Simulation summary

Calculations on the (110) face of NbRh (P4/mmm, #123) with GGA-PBE yield a surface energy of 2.4 J m-2.
Calculations on LiWSbO6 (P312) with HSE yield a calculated VBM–CBM gap of 3.7 eV.
Calculations on AgMg (B2) for Mg richness = 0 with Quantum ESPRESSO (PBE, unrelaxed) yield a mean specific surface energy of 0.832 J m-2, a {100} area fraction of 6.41 % and a share of the leading facets of 93.6 %.
Calculations on BaGeH (Cmcm) with r2SCAN+rVV10 yield an atomic volume of 24 A^3/atom.
Calculations on GaAs (thickness 0.95 um, dopant conc. 1E+15 cm-3) with band-to-band tunnelling in the simulated diode, from HSE06-matched PBE bands yield a decimal logarithm of the current density due to tunnelling at breakdown of -13.2 A/cm².
Calculations on Cs3Ag3I2Br4 (I-4m2, #119) with r2SCAN+rVV10 yield a crystal density of 5.02 g/cm^3, an E_hull (compound itself excluded from the hull) of 20 meV atom⁻¹ and an E_coh of 2.90 eV/atom.
Calculations on Ba2Pt2H (Pmmn, #59) with r²SCAN yield an atomic volume of 27 A^3/atom.
With our DFT code (PBEsol), we obtain for BN: monolayer hexagonal BN with 3 C added and 1 N removed, structure f70a25 an E_rel (start = 0) of -0.16 eV.
Calculations on InNbTeO5(TeO3) (Pca21) with r²SCAN yield a hydrogenic donor binding energy of 37.17 meV, a donor Bohr radius of 5.4 Å and a total (electronic + ionic) dielectric constant ε_0 for screening of a point charge of 34.3.
With PBEsol interface line-up with HSE06 oxide band edges, we obtain for the TiN/HfO2 (1.8 nm)/SiO2 (0.7 nm) gate stack with 1 Al and 2 Zr in the cap plane, 3 vacancies in the oxygen plane and 4 vacancies in the contact plane a metal gate EWF of 4.51 eV.
With r²SCAN, we obtain for zuktamrurite (FeP2) an elastic shear modulus of 170 GPa and an elastic modulus of 392 GPa.
Calculations on Ba2Pd2In (Fdd2, #43) with r²SCAN yield a net spin moment of 0.0 Bohr magnetons per atom.